Task: estimate the MS0 result for Bi2 S1 Se2(0 0 1) surface [Pnma] (5.8 Å thick film).
Answer: calculated band gap 0.96 eV

Q: What does HSEsol give for Cs2AuH5 [I4mm]?
A: The calculated smallest valence-to-conduction band gap at the same k-point is 2.261 eV and the directionally averaged hole effective mass (harmonic mean) is 1.385 m0.

Task: estimate the PBEsol result for CoPSe [Pca21] (remark: doubtful).
Answer: directionally averaged hole effective mass (harmonic mean) 0.455 m0

Q: What does LDA give for CoNiCu3 [I4mm] (remark: doubtful: it includes the strain energy of another functional's geometry)?
A: The ΔH$_f$ is 0.13 eV/atom.